Calculated properties

1. cubic ordered Mg0.25Zn0.75Se (space group P-43m), substitutional As on the Se site, ordered alloy: DD-RSH-CAM (remark: a lower state may be missing; a charge may not be stable; an unsure finite-size correction; this method missed its lab check) transition level above valence band (+5/+3) 0.18 eV, transition level below conduction band (+5/+3) 3.19 eV
2. GaAl3P4 (space group P-43m), Cd on Al's site, an ordered alloy: G₀W₀@r2SCAN + r2SCAN relaxation energies (remark: not converged with the cell's size; not checked against measurements) transition level above valence band (0/-1) 0.28 eV